Within r2SCAN, ordered Hf₄.₅Zr₆.₅TaN₁₂ (P3, no. 143) (long dopant–dopant distance) (remark: doubtful: the reference from which the result counts may be unsound) is found to have a pair interaction energy (negative = attractive) of -0.038 eV.
A neutral missing Ti atom (site 2 of 2) in Ti₃C₂O (C2/m, no. 12) (36 atoms per supercell) was studied in rev-vdW-DF2, where its D(E) averaged from about 0.4 eV below to about 0.4 eV above E_F equals 0.301 states/eV per atom.